crystal  space group  theory  ρ [g/cm³]  average distance from each atom to its closest neighbor [Å]  a-axis length [Å]  b-axis lattice constant [Å]  c-axis length [Å]  cell angle beta (conventional cell) [°]
AuS  #14  r2SCAN  9.129  2.331  6.444  4.359  6.487  113.9
Mo3TaSe4Te4  #6  r²SCAN+rVV10  7.524  2.607  5.996  3.462  13.78  91.90